First-principles data

When dissociative electron attachment to gas-phase AsH2(OH) forming OH⁻ and AsH2 is calculated with ωB97M-V//ωB97X-D3(BJ) (remark: not checked against measurements), the thermochemical threshold energy at 0 K is 1.54 eV.

We ran r2SCAN-D4//ωB97X-D3(BJ) on the gas-phase dissociative electron attachment e⁻ + RuMe(CO)2 → Ru(CO)2⁻ + CH3 (remark: not checked against measurements) and found that its thermochemical threshold energy at 0 K is 0.64 eV.